Compound, Space group, Case, Method, Remark, Result
O-modified Ge(100) (3.1 O atoms/nm² added to the clean p(2×2) buckled-dimer surface), -, "recoil ejection of O from the surface, kick along the outward normal to the O atom, which has 2 O-Ge bonds to the surface and lies 0.13 Å below the highest atom, 1.28 nm² cell at 0 K", r2SCAN, Bader's method divides the host's own bonds unreliably, pre-recoil average Bader net charge of the germanium atoms bonded to it 0.97 e
polar orthorhombic (Pca21) ZrO2 with Zn on 6.25% of the cation sites and W on 6.25% of the cation sites, -, "stress-free, one quasi-random Zr28Zn2W2O64 cell, uniform polarization reversal with the polar and spacer layers swapping roles", r²SCAN+rVV10, not checked against measurements, energy difference between the reversed and initial states at fixed dopant positions 7.5 meV per formula unit; half the switched polarization along c 52.4 μC/cm²
bixbyite In2O3, "Ia-3, cubic", "Mg–Mg complex (Mg_In–Mg_In), charge -1, spin 1/2, on the In site with 6 O at a mean 2.18 Å and the In site with 6 O at a mean 2.19 Å, about C1 symmetry, nucleus: In with 6 O at 2.12 to 2.27 Å, 2.27 Å from the atom with the most spin", PBEsol on HSE06 geometries, this charge is never the stable one, quadrupolar coupling constant CQ of ¹¹⁵In 140 MHz; site spin magnetisation (Voronoi-cell integration) -0.005 electrons
rock salt PbSe, "Fm-3m, cubic", Ti at an interstitial site, r²SCAN+rVV10 with HSE06 band edges, "a lower state may be missing; spin-orbit coupling matters here, and is left out; less sure for a partly filled d or f shell; a charge may not be stable; this method missed its lab check", (4+/3+) transition level above the valence band 0.54 eV; (4+/3+) transition level below the conduction band 0.18 eV; (3+/2+) triple donor level above the valence band 0.71 eV; (3+/2+) triple donor level below the conduction band 0.01 eV
reaction Hf(cyclo[CCHCHCHCH])(Cp)* → Hf(Cp)* + cyclo[CCHCHCHCH]* on Si-terminated HfSi(210) (axes b < c < a), -, -, RPBE//rev-vdW-DF2, -, "forward barrier Ea,fwd, referenced to the adsorbed reactant 0.77 eV"
TiI4 adsorbed on the Al-terminated (110) face of Al3Ti after preadsorption of 7.1 CH3 species per nm², -, 1.4 nm² cell, rev-vdW-DF2, "the layer has a lower arrangement that the search missed; the search may have missed a lower arrangement of the layer; the layer is metastable; a rough estimate, and no saddle; the path's top lies elsewhere", "energy barrier for the molecule to penetrate the adlayer, relative to the gas phase 1.15 eV"
"As dangling bond backed by two Ga and one As, near the Al2O3/As-terminated GaAs(001) interface", -, "1.2 Å into the GaAs from interface 1, the upper As-terminated (001) face of GaAs against Al2O3, total charge 0, reaction: As• + H2O → As-OH + H", RPBE + transition-state theory with a kT/h prefactor, "one path at one site in one model; the released atom ends up bonded, not free; not checked against measurements", log10 of the forward rate constant (s⁻¹) from the ZPE-corrected barrier at 125 °C 5.0; log10 of the forward rate constant (s⁻¹) from the ZPE-corrected barrier at 400 °C 8.5; log10 of the ZPE-corrected reverse rate constant in s⁻¹ at 125 °C 2.1; log10 of the ZPE-corrected reverse rate constant in s⁻¹ at 400 °C 6.7
"indium zinc oxide (amorphous, 1 In per 5 Zn)", -, "O atom (bonded to 1 In and 3 Zn; 3.54 Å from the defect) at an O vacancy holding one H (charge +1; as H on metal; the missing O was bonded to 2 In and 2 Zn; nearest metals Zn at 2.0 Å, Zn at 2.0 Å, In at 2.2 Å, In at 2.9 Å and Zn at 3.2 Å)", LAK on r²SCAN geometries, "such values missed their lab check; a learned potential made the glass; the sign means little, as η is near 1", ¹⁷O C_Q -2.17 MHz
indium gallium zinc oxide InGaZnO4, -, "O PKA, layered, Ga/Zn-ordered structure, axes b < a < c, bonded to 1 Ga and 3 In, 182-atom cell at 0 K, kicked along [1 -0.25 -0.31], 65° from pointing at a bonded neighbour, on a line that passes 0.7 Å from the O atom 4.5 Å ahead", r²SCAN molecular dynamics, "this method missed its lab check in oxides; may be off, as a trajectory didn't conserve energy well; may depend on the k-points and the cell's size; from the kinematics of one head-on collision with a free atom", kinematic threshold energy Eth of incident Xe ions for any lasting lattice damage 32.3 eV; threshold electron energy for any lasting knock-on damage 84.2 keV
4H-SiC, -, "Ti–S complex (Ti_Si–S_C), 4H polytype, charge +1, spin 1/2, on the quasi-cubic site of C and the quasi-cubic site of Si, about Cs symmetry, nucleus: Si with 4 C at 1.83 to 1.91 Å, 3.23 Å from the atom with the most spin, mean of 2 alike", HSE06, not fully relaxed; the isotropic part lacks core polarization, smallest-magnitude principal value of the ²⁹Si hyperfine tensor -10.1 MHz; ²⁹Si principal hyperfine coupling constant (intermediate in magnitude) -10.8 MHz; ²⁹Si A-tensor eigenvalue of greatest magnitude -13.3 MHz
H2O2* → 2 OH* on CH2CHCH2-precovered Rh(111) (3.0 CH2CHCH2/nm²), -, 1.01 nm² cell, harmonic transition-state theory on rev-vdW-DF2, this method missed its lab check on clean surfaces' barriers, "decadic logarithm of the forward rate coefficient in s⁻¹ at 200 °C 13.0; decadic logarithm of the forward rate coefficient in s⁻¹ at 300 °C 13.1; decadic logarithm of the forward rate coefficient in s⁻¹ at 400 °C 13.1; log10 of the reverse rate coefficient in s⁻¹ per surface site at 300 °C, for unit coverages of the reacting species -10.4"
"indium gallium oxide (amorphous, 1 In per 5 Ga)", -, "O atom (bonded to 3 Ga; 2.92 Å from the defect) at an O vacancy holding one H (charge +1; as H on metal; the missing O was bonded to 1 In and 2 Ga; nearest metals Ga at 1.7 Å, In at 2.2 Å, Ga at 2.8 Å, Ga at 3.0 Å and Ga at 3.3 Å)", LAK on r²SCAN geometries, such values missed their lab check; a learned potential made the glass; includes a lasting rearrangement of the glass, ¹⁷O C_Q 4.63 MHz